Simulation summary

crystal & space group & case & functional & average volume per atom [Å³ per atom] \\
\hline
Ba1 Br1 Se1 & Immm, No. 71 & -1.5% uniaxial strain parallel to [010] & SevenNet-0 (machine-learned potential) & 37.3 \\
hexagonal divanadium nitride & - & - & PET-OMat-S (machine-learned potential) & 10.6 \\
Ba3HfZrTiO9 & P3m1 & - & HSE & 13.9 \\
H1 I2 Na1 & I4/mcm, No. 140 & - & SevenNet-0 (machine-learned potential) & 31.2 \\